Within HSE06, In on the Sn site in cassiterite (SnO2) (charge +1, spin 1, about C2v symmetry, nucleus: Sn with 6 O at 2.01 to 2.18 Å, 2.18 Å from the atom with the most spin, mean of 2 alike) (remark: the isotropic part lacks core polarization) is found to have an isotropic ¹¹⁹Sn hyperfine coupling a of 54.6 MHz and an axial ¹¹⁹Sn hyperfine coupling b (A∥ = a + 2b) of 2.79 MHz.

Within PBEsol, the band of the C-C stretch of CH3 bonded to C (mixed with the N-C stretch of CH2 bonded to C and N; the lower in wavenumber of 2 such; one mode per cell) at the reacting site before the step (O)2Hf(NEtMe)2* + H2O → (O)2Hf(NEtMe)(OH)* + HNEtMe (earlier: Hf(NEtMe)4 binds at O-H and loses NEtMe as HNEtMe, then the grafted group loses NEtMe as HNEtMe to another O-H) on amorphous SiO2 slab bearing 4.1 OH per square nanometer of surface (1.5 nm² per periodic cell) (remark: not checked against measurements; one small patch, and a learned potential made the glass) is found to have an infrared intensity (per cell, field normal to the surface) of 0.8 km/mol.

Within r²SCAN, an O atom (bonded to 4 Zn; 3.95 Å from the defect) at an O vacancy (charge +2; the missing O was bonded to 3 In and 1 Zn; nearest metals In at 2.0 Å, Zn at 2.3 Å, In at 2.4 Å, In at 2.7 Å and In at 3.5 Å) in amorphous oxide of In and Zn in the atomic ratio 1:3 (remark: not checked against measurements; a learned potential made the glass; includes a lasting rearrangement of the glass; without the cell's charged background, about 0.2 eV higher per unit of positive charge; with the core hole its sign may differ) is found to have an initial-state O 1s binding-energy shift (relative to its element's mean in the defect-free film) of -0.29 eV and an initial-state O 1s binding-energy shift (relative to the same atom without the defect) of -0.05 eV.

Within r2SCAN+rVV10, an isolated Pt adatom on 1 ML pseudomorphic Ru/Pt(111) (remark: not checked against measurements; the program warned about an electronic state; the slab's magnetism may be an artefact; the added element's arrangement is assumed) is found to have a hopping diffusion barrier in the easiest direction of 0.490 eV.

AlN in the zinc blende structure with P on 2.08% of anion sites (fully relaxed Al48PN47 supercell) was studied in r²SCAN (remark: not checked against measurements), where its energy relative to the wurtzite phase equals 45.3 meV per formula unit.

the short-circuited ZrN(111)/wz-Al0.75Y0.25N(0001)/ZrN(111) heterostructure with each electrode terminated by its Zr plane (8 cation layers thick, ordered alloy with zigzag minority-cation chains, rocksalt ZrN strained to match the film, abrupt interfaces, single domain, layers numbered from the interface the polarization points away from) was studied in r2SCAN+rVV10 (remark: not checked against measurements), where its mean cation Bader charge in cation plane 1 equals 2.21 e, its mean cation Bader charge in cation plane 2 equals 2.27 e, its mean cation Bader charge in cation plane 3 equals 2.28 e, its mean cation Bader charge in cation plane 4 equals 2.28 e, its mean cation Bader charge in cation plane 5 equals 2.28 e and its mean cation Bader charge in cation plane 6 equals 2.28 e.

Within LDA, the tetragonal P42/nmc phase of Hf0.5Zr0.5O2 with La (6.25% of cation sites) and Gd (6.25% of cation sites), charge-balanced by vacancies on 3.12% of the O sublattice (unstressed, disorder represented by a single Hf14Zr14La2Gd2O62 quasirandom cell) (remark: not checked against measurements) is found to have a shortest edge of the pseudocubic cell of 5.081 Å, a middle edge of the pseudocubic cell of 5.082 Å and a longest edge of the pseudocubic cell of 5.114 Å.

Within r2SCAN+rVV10, a wurtzite Al0.86B0.14N(0001) capacitor with short-circuited Ta(111) electrodes (8 cation planes thick, ordered alloy with zigzag chains of the rarer cation, bcc Ta strained to fit the film, single domain, planes counted from the interface that the polarization points away from) (remark: not checked against measurements; an electrode reconstructed; an interface reacted) is found to have a mean cation Bader charge in cation plane 1 of 2.36 e, a mean cation Bader charge in cation plane 2 of 2.36 e, a mean cation Bader charge in cation plane 3 of 2.36 e, a mean cation Bader charge in cation plane 4 of 2.36 e, a mean cation Bader charge in cation plane 5 of 2.36 e and a mean cation Bader charge in cation plane 6 of 2.36 e.